Computed values

[PBEsol] MgGeTe₂ (space group R3̄m): Hill shear modulus = 30.94 GPa, aggregate Young's modulus Y (VRH) = 77.69 GPa, elastic stiffness coefficient c11 = 95.96 GPa, elastic stiffness coefficient c12 = 27.11 GPa, elastic stiffness coefficient c13 = 37.53 GPa